MnAg3Se4 (space group I-42m)
functional: r2SCAN meta-GGA
energy of formation: -0.21 eV per atom

GaZn₂CuSr (space group No. 44)
functional: r2SCAN meta-GGA
energy of formation: -0.26 eV per atom

AgRhTi₄ (space group No. 123)
functional: r2SCAN+rVV10
energy of formation: -0.35 eV per atom

SnAg₂S₂Te (space group No. 36)
functional: PET-OMAD-S+D3(BJ) (machine-learned potential)
energy of formation: -0.16 eV per atom

SnHgAg₂S₃Te (space group No. 8)
functional: HSE06 hybrid DFT
energy of formation: -0.28 eV per atom

BiTeS (space group No. 12)
functional: r2SCAN meta-GGA
remark: doubtful: it includes the strain energy of another functional's geometry
energy of formation: -0.26 eV per atom

SnNbHf (space group No. 139)
functional: r2SCAN-L
remark: doubtful: it includes the strain energy of another functional's geometry
energy of formation: -0.28 eV per atom

Nb₅TiGe₃ (space group No. 146)
functional: MS1
energy of formation: -0.07 eV per atom

PtHf₃S₄Te₄ (space group No. 10), two-dimensional structure, 1 ML
functional: MS-PBEl
remark: doubtful: it includes the strain energy of another functional's geometry
energy of formation: -0.85 eV per atom

Ti4SiCN (space group Cmc21)
functional: HSE06 hybrid DFT
energy of formation: -1.18 eV per atom

GaInS₂ (space group No. 11)
functional: r2SCAN+D3(BJ)-ATM
energy of formation: -0.65 eV per atom

Pt₂TiHfSe₆Te₂ (space group No. 1)
functional: r2SCAN meta-GGA
remark: doubtful: it includes the strain energy of another functional's geometry
energy of formation: -0.80 eV per atom

six-layer hexagonal barium ruthenate
functional: r2SCAN+rVV10
energy of formation: -2.08 eV per atom

PdMgO₃ (space group No. 148)
functional: r2SCAN meta-GGA
energy of formation: -1.56 eV per atom

Sn₄AgAuNi₂ (space group No. 12)
functional: MACE-MPA-0 (machine-learned potential)
energy of formation: -0.17 eV per atom

Al8N2P4SbAs (space group Fmm2)
functional: DFT (PBEsol)
energy of formation: -0.49 eV per atom